DFT results

formula  space group  case  functional  remark  result
CHCHCHC + O → CCHCHC + OH reaction with all species adsorbed on Ni(111)  -  -  optB88-vdW//rev-vdW-DF2  not checked against measurements  ΔE_rxn (species adsorbed separately) 0.13 eV
aqueous equilibrium [Ce(H2PO4)(H2O)8]³⁺ ⇌ [Ce(H2PO4)(OH)(H2O)6]²⁺ + H2O + H⁺  -  ligand, in any protonation state: phosphate  PBE0-D3(BJ)/SMD//B3LYP-D4 with no outer waters and a literature proton hydration energy  the same calculation in ωB97M-V/SMD missed its lab check; the method's mean absolute error on like measurements is 4.1 log units  pKa value at 25 °C -6.5
Se-site Ti in free-standing 1T-PtSe2 single layer  -  -  HSE06 hybrid DFT  -  lowest-energy charge state for a mid-gap Fermi level 0.00 e; highest stable charge state 0.00 e; lowest thermodynamically stable charge state -1 e
zinc-blende indium monophosphide  F-43m  B interstitial defect  r2SCAN+rVV10  the spin is unsure; a lower state may be missing  number of unpaired electrons in the +3 charge state 0.0; number of unpaired electrons in the +1 charge state 0.0; number of unpaired electrons in the 0 charge state 1; local magnetic moment on the B atom in charge state 0, within its PAW sphere 0.12 μ_B
HfZrO4 (hafnium zirconate)  Pc  Ge substituting for Hf, polar orthorhombic phase, Hf and Zr in alternate (001) planes, charge +1, spin 1/2, about C1 symmetry, nucleus: Hf with 7 O at 2.01 to 2.60 Å, 2.6 Å from the atom with the most spin  DD-PBE0 on HSE06 geometries  -  net spin within the atom's Voronoi cell -0.003 electrons
reaction Pt(CH3)2(CO)2(g) + SiH3CH3(g) → PtSi(s) + 2 CO(g) + 3/2 H2(g) + 3 CH3(g)  -  -  ωB97M(2) with measured sublimation enthalpies and rev-vdW-DF2's formation energy of the solid  the same calculation in ωB97M-V missed its lab check  change in enthalpy on reaction, ΔH, at 298 K 4.00 eV
RuCl(CO)2 adsorbed on Ru/Si-terminated CsCl-type RuSi(110)  -  -  r2SCAN+rVV10//rev-vdW-DF2  the same calculation in rev-vdW-DF2 missed its lab check  formation energy E_f with respect to solid ruthenium and gaseous CH4, H2O, HCl and H2 2.32 eV
unsupported (100) nanosheet comprising 6 cationic layers of m-HfO2 (P21/c)  -  surface oxygen replaced by fluorine (2 F per O), 2 O exchanged per side per 27 Å²  r2SCAN+rVV10  not checked against measurements; the k-mesh can miss a band edge  depth of the bulk conduction band minimum below the mean vacuum level of the two faces 3.00 eV
β-Si3N4(0001) functionalized with NH2 at 6.0/nm² and NH at 6.0/nm²  -  band of the symmetric N-H stretch of weakly hydrogen-bonded NH2 bonded to Si (the higher in wavenumber of 2 such; 3 modes per cell) at the reacting site after the step N-H* + MoCl5 → N-MoCl4* + HCl, in-plane cell area of 1.5 nm²  GGA-PBEsol  the product may have lower forms  avg. bond length (stretching bonds) 1.022 Å
AlMo3  Pm-3n  paired Mo and Al vacancies  r2SCAN meta-GGA  this method missed its lab check on diffusion in compounds; a lower path may exist  migration energy ΔE_m 1.61 eV; diffusion activation energy Q, E_f + E_m, stoichiometric composition at 300 °C 8.01 eV
4H-SiC  P63mc  B on C's site next to a vacancy of C, 4H polytype, charge 0, spin 1/2, on the quasi-cubic site of C and the quasi-cubic site of C, about C1 symmetry, nucleus: C with 4 Si at 1.86 to 1.90 Å, 1.86 Å from the atom with the most spin  HSE06 hybrid DFT  -  ¹³C hyperfine A-tensor eigenvalue closest to zero 17.0 MHz; ¹³C hyperfine tensor eigenvalue with the second-largest absolute value 17.2 MHz; ¹³C hyperfine tensor eigenvalue with the largest absolute value 26.0 MHz; core contribution to A_iso(¹³C) -2.49 MHz
the aqueous cleavage of the Si-O bond of Si(OH)2-O in the ring Si(OH)2O(SiH2O)3 (a cluster model of SiO2) by water  -  3 further explicit waters, in pure water, associative path  LC-ωPBE-D3(BJ)/SMD//B3LYP-D4  this method missed its lab check; in ωB97M-V/SMD it lies below a neighboring minimum, so is no barrier from that side  Gibbs energy ΔG at 25 °C of transition state 2 (2 hydrogen transfers) referenced to infinitely separated reactants 78.5 kJ/mol; free energy of the third transition state (Si-O bond breaking with hydrogen transfer) with respect to the isolated reactants at 25 °C 84.1 kJ/mol